[ωB97M-V/SMD//B3LYP-D4] aqueous Si-N bond scission in Si(OSiH₃)₃-NHSiH₃, a silicon oxynitride cluster, by HF in the presence of H₃PO₄, extra explicit H2O: 3, etchant: 1 mol/L, preassociated, mechanism: associative (remark: this method missed its lab check; the change with temperature is unreliable; ωB97M-V's Si-N barriers are far below those from measured etch rates): ΔG‡(80 °C, largest rise from reactants or any earlier minimum) = 68.4 kJ/mol, log10 of the Eyring rate constant per bond (s⁻¹) at 80 °C and 1 M preassociated etchant = 2.8, ΔG‡(160 °C, largest rise from reactants or any earlier minimum) = 86.4 kJ/mol, log10 of the Eyring rate constant per bond (s⁻¹) at 160 °C and 1 M preassociated etchant = 2.5
[r²SCAN+rVV10//rev-vdW-DF2] Si-terminated tetragonal MoSi₂(112) with 1.8 C₆H₆ per nm² preadsorbed plus adsorbed atomic I, cell cross-section 1.65 nm^2 (remark: the same calculation in rev-vdW-DF2 missed its lab check on clean surfaces; an adsorbed state may be short-lived; the clean surface's cell may differ in width): adsorption energy relative to that on the clean surface (positive = destabilized) = 0.17 eV
[harmonic transition-state theory on r²SCAN+rVV10//rev-vdW-DF2] elementary step CH₃N(CH₃)CH₂CH₂NCH₃* + * → CH₃N(CH₃)CH₂CHNCH₃* + H* on NiAl(100) with Al termination (remark: the same calculation in rev-vdW-DF2 missed its lab check on barriers): base-10 logarithm of the forward reaction rate constant in s⁻¹ at 200 °C = 4.9, base-10 logarithm of the forward reaction rate constant in s⁻¹ at 300 °C = 6.4, base-10 logarithm of the forward reaction rate constant in s⁻¹ at 400 °C = 7.5, log10 of the reverse reaction rate per site in s⁻¹ at unit coverages and 300 °C = -1.2
[r²SCAN on HSE06 geometries] ferroelectric orthorhombic hafnium(IV) oxide, (N_O–Sr_Hf) defect complex, q = 0, S = 1/2, 3-fold coordinated O site with a mean Hf–O distance of 2.10 Å, approximate C1 symmetry (remark: the electron may be partly the host's own): total spin-up minus spin-down population of the Hf atoms = 0.00 electrons, total spin-up minus spin-down population of the N atoms = 0.73 electrons, total spin-up minus spin-down population of the O atoms = 0.26 electrons, total spin-up minus spin-down population of the Sr atoms = 0.00 electrons
[LAK on r²SCAN geometries] a-In–Ga–Zn–O with cation ratio In:Ga:Zn = 5:1:6, O atom (bonded to 2 In and 2 Zn; 3.27 Å from the defect) at interstitial H (charge -1; as a hydroxyl; nearest metals Zn at 2.6 Å, In at 2.7 Å, Ga at 2.8 Å, Zn at 2.8 Å and In at 2.8 Å) (remark: such values missed their lab check; a learned potential made the glass; it may ionize in a larger cell; metals trap two of the electrons, and in HSE06 such forms are almost never as stable as charge +1): electric quadrupole coupling constant C_Q of the O-17 nucleus = 2.49 MHz
[harmonic transition-state theory on optB88-vdW//rev-vdW-DF2] splitting of CHCCHCHC* into CCHCHC* and CH* on the Ni₂Al₃(101̄1) surface with aluminum as the outermost layer (remark: the same calculation in rev-vdW-DF2 missed its lab check on barriers): base-10 logarithm of the forward reaction rate constant in s⁻¹ at 200 °C = -1.4, base-10 logarithm of the forward reaction rate constant in s⁻¹ at 300 °C = 1.1, base-10 logarithm of the forward reaction rate constant in s⁻¹ at 400 °C = 2.9, log10 of the reverse reaction rate per site in s⁻¹ at unit coverages and 300 °C = -4.3
[optB88-vdW on rev-vdW-DF2 geometries] clean Ir(111), ordered monolayer of the sulfonic acid C8H18O3S (R-SO3H → RSO3* + ½ H2, R = octyl), packing density 5.24 molecules/nm², 1 per supercell (remark: not checked against measurements; a thicker slab probably binds a little more strongly): SAM formation energy per molecule vs the unfunctionalized surface and gas-phase precursor (negative if exothermic) = -1.73 eV
[r²SCAN+rVV10] α-cristobalite SiO₂(101) surface with 4.9 single silanol groups/nm², reaction O-AlMe2* + Me2NNH2 → O-AlMe(NHNMe2)* + CH4 (co-reactant's ligand exchange; following O-H* + AlMe3 → O-AlMe2* + CH4; the grafted Al is bonded to one O and one OH of the surface), slab area 1.63 nm² per cell: vacuum-referenced highest occupied level of the unreacted slab = -6.67 eV, lowest unoccupied orbital energy of the unreacted slab on the vacuum scale = -1.56 eV, change in outward electric dipole moment per cell on forming the activated complex from the unreacted surface = 0.81 e Å